DFT results

Formula & Case & Method & Remark & Mean Born effective charge of Mg [e] & Mean Born effective charge of Hf [e] & Mean Born effective charge of Mo [e] & Mean Born effective charge of O [e] \\
\hline
(Mg, Mo)-codoped t-HfO2 (P42/nmc) with dopants on 3.12% and 3.12% of cation sites, respectively & no applied stress, one SQS realization with cell contents Hf30MgMoO64 & r2SCAN+rVV10 & the cell is held, and may deform if free & 2.32 & 5.27 & 5.76 & -2.60 \\